DFT results

Z phase (TaCrN) ((100)-plane biaxial strain: +0.5%) was studied in r²SCAN-L, where its near-Fermi-level density of states (DOS, window half-width ≈ 0.2 eV) equals 0.365 states/eV per atom, its total energy per atom referenced to zero strain equals 0.821 meV atom⁻¹ and its ⟨σ∥⟩ (tension positive) equals 2.720 GPa. ScGa3 in #225 was studied in hybrid DFT (HSE06), where its near-Fermi-level density of states (DOS, window half-width ≈ 0.2 eV) equals 0.534 states/eV per atom and its average Fermi velocity equals 8.567 10⁵ m/s.